With r2SCAN meta-GGA, we obtain for LaTh$_3$Zn$_2$(110) (Fmm2) (7.3 Å film) a specific surface energy of 1.14 J m⁻².
Calculations on GaAlO$_3$(0001) (R-3) (8.9 Å film) with MACE-MPA-0 (machine-learned potential) yield a specific surface energy of 1.00 J m⁻².
Calculations on 6H-ZnS(10-10) (4.4 Å film) with DFT-LDA (remark: doubtful: it includes the strain energy of another functional's geometry) yield a specific surface energy of 1.02 J m⁻².
Calculations on the (001) surface of CdO (P42/mnm) (5.4 Å film) with PBEsol+D3 (remark: doubtful: it includes the strain energy of another functional's geometry) yield a specific surface energy of 1.36 J m⁻². As measured, CdO (Fm-3m) has a mean surface energy of 0.5 J/m² (rough surface enthalpy from heat of dissolution of powder, heat of solution calorimetry).
With WC, we obtain for BeNi(110) (Pm-3m) (9.1 Å film) (remark: doubtful: it includes the strain energy of another functional's geometry) a specific surface energy of 2.57 J m⁻².
With PW91, we obtain for Ga$_2$CO(11-20) (P3m1) (5.0 Å film) (remark: doubtful: it includes the strain energy of another functional's geometry) a specific surface energy of 1.29 J m⁻².
With DFT (PBE), we obtain for HfTiGeSi$_3$(100) (C2) (6.5 Å film) a specific surface energy of 1.67 J m⁻².
Calculations on Pb$_2$SeTe(11-20) (R-3m) (6.8 Å film) with DFT (PBE) yield a specific surface energy of 0.45 J m⁻².
Calculations on PbSnSe$_2$(11-20) (R-3m) (8.5 Å film) with DFT (PBEsol) yield a specific surface energy of 0.33 J m⁻².
Calculations on ScTiN$_2$(010) (Pmmn) (6.6 Å film) with MACE-MPA-0 (machine-learned potential) yield a specific surface energy of 1.47 J m⁻².
Calculations on the (11-20) surface of wurtzite CdSe (P63mc) (6.5 Å film) with DFT (PBEsol) yield a specific surface energy of 0.33 J m⁻².
With DFT (PBEsol), we obtain for L10 PdAu(110) (12.0 Å film) a specific surface energy of 1.58 J m⁻².
With DFT (PBE), we obtain for Ni$_2$GeSi(001) (P2$_1$) (4.7 Å film) a specific surface energy of 0.63 J m⁻².
Calculations on GeSb$_2$Se$_2$Te$_2$(0001) (R-3m) (13.0 Å film) with PET-OMAD-S (machine-learned potential) yield a specific surface energy of 0.28 J m⁻².
Calculations on CsCl-type ScRu(110) (18.2 Å film) with r2SCAN meta-GGA (remark: doubtful: it includes the strain energy of another functional's geometry) yield a specific surface energy of 2.05 J m⁻².
With DFT-LDA, we obtain for AlCu(11-20) (P-6m2) (5.5 Å film) (remark: doubtful: it includes the strain energy of another functional's geometry) a specific surface energy of 1.34 J m⁻².